Simulation summary

Zr2N2O (Immm), at a (100) biaxial strain of +3%, indices referred to the ordered structure's axes; PBEsol+SOC; calculated widest gap near the Fermi level: 1.782 eV; calculated gap between filled and empty levels: 1.782 eV
Mo2SSe2Te (Cm), 2D sheet, 3-layer slab; HISS (remark: doubtful); hole mass (harmonic mean over directions): 1.240 m_e
Rb2MgCrH6 (P-3m1); r2SCAN meta-GGA; mean electron effective mass: 1.41 m_e
Ga2BP3 (P3m1), neutral Ga-site vacancy (site 4 of 4), simulation box of 48 atoms; SCAN (remark: doubtful: the moment doesn't fit the electron count, so bands are partly filled on this k-mesh); net spin moment of the cell: 1.175 μB; largest spin moment on one atom: 0.291 μB
Ga7P2As2Sb3 (P1), Ga-site Zn (next to 4 Sb), on 1 of 14 sublattice sites; BLYP+D3(BJ) (remark: doubtful: it includes the strain energy of another functional's geometry); substitution energy: 0.5 eV
(110) La3Ni4Si2 surface (C2/m), thickness t = 14.9 Å; TASK; density of states within about 0.2 eV of the Fermi level: 0.672 states/eV per atom
In2Al2PSb3 (Pm), neutral Sb-site vacancy (site 1 of 3), simulation box of 32 atoms; MS1 (remark: doubtful); net spin moment of the cell: 0.259 μB; largest spin moment on one atom: 0.024 μB
Sn5Se5S (C2/m); MS-PBEl; density of states within about 0.4 eV of the Fermi level: 0.401 states/eV per atom